Simulation summary

structurally amorphous Ru72Mo18N10 (generated by melt quenching) was studied in GGA-PBEsol (remark: a learned potential made the glass), where its separation of the closest pair of N atoms equals 2.53 Å, its shortest N–Mo distance equals 1.96 Å, its shortest N–Ru distance equals 1.89 Å, its separation of the closest pair of Mo atoms equals 2.48 Å, its shortest Mo–Ru distance equals 2.36 Å and its separation of the closest pair of Ru atoms equals 2.37 Å.